Calculated properties

Task: estimate the r2SCAN result for Sc2NiGe2 [C2/m].
Answer: μ0M 0.081 T and spin polarization ratio at the Fermi level 43 %

Task: estimate the r2SCAN result for tetragonal Pd3Pt12Cu [P4/mmm].
Answer: μ0M 0.089 T and spin polarization ratio at the Fermi level -13 %

Q: What does r2SCAN give for Mn2PtAu4 [C2/m]?
A: The μ0M is 0.89 T and the spin polarization ratio at the Fermi level is -6 %.

Q: What does r2SCAN+rVV10 give for monoclinic Cu2InBr8 [C2/m]?
A: The μ0M is 0.035 T and the spin polarization ratio at the Fermi level is -100 %.

Task: estimate the r2SCAN result for tetragonal Ac3I2O10 [I4/mmm].
Answer: μ0M 0.042 T and spin polarization ratio at the Fermi level 18 %

Task: estimate the r2SCAN result for Nb2CrMn5B2 [P4/mbm].
Answer: μ0M 0.58 T and spin polarization ratio at the Fermi level -10 %

Q: What does r2SCAN+U give for triclinic MgMn5Cr(PO4)6 [P1]?
A: The μ0M is 0.24 T.

Q: What does r2SCAN give for triclinic La2MgRhO6 [P-1]?
A: The μ0M is 0.095 T and the spin polarization ratio at the Fermi level is -100 %.

Task: estimate the r2SCAN+rVV10 result for rhombohedral MnTa3Te8 [R3m].
Answer: μ0M 0.075 T and spin polarization ratio at the Fermi level -24 %

Q: What does r2SCAN give for rhombohedral BaCa2La [R3m]?
A: The μ0M is 0.042 T and the spin polarization ratio at the Fermi level is 2 %.

Task: estimate the r2SCAN+U result for KNaUBr6 [P-31c].
Answer: μ0M 0.069 T

Q: What does r2SCAN+U give for monoclinic K2Fe(HPO4)(H2PO4)F2 [P21]?
A: The μ0M is 0.27 T.

Q: What does r2SCAN give for orthorhombic CrRh6Zn5 [Cmmm]?
A: The μ0M is 0.17 T and the spin polarization ratio at the Fermi level is 22 %.

Task: estimate the r2SCAN result for monoclinic Pd7Ag3 [C2/m].
Answer: μ0M 0.065 T and spin polarization ratio at the Fermi level -13 %

Q: What does r2SCAN+rVV10 give for rhombohedral K4Pa3PuTe8 [R-3m]?
A: The μ0M is 0.22 T and the spin polarization ratio at the Fermi level is 100 %.

Q: What does r2SCAN+U give for monoclinic FrEuW2O8 [C2/c]?
A: The μ0M is 0.41 T.